Calculations on the Mo self-interstitial in rhombohedral Al5Mo in R-3c with r²SCAN (remark: not checked against measurements; its lowest form is Mo on Al's site plus Al interstitial) yield an effective formation energy (stoichiometric crystal at 300 °C) of 6.47 eV and a binding energy (positive if they attract) (Mo on Al's site and Al interstitial) of 0.55 eV.

With RPBE, we obtain for the Al self-interstitial in tetragonal Ru2Al3 in I4/mmm (remark: not checked against measurements; uses lower magnetic states in which it wasn't relaxed) an effective formation energy (stoichiometric crystal at 300 °C) of 4.82 eV.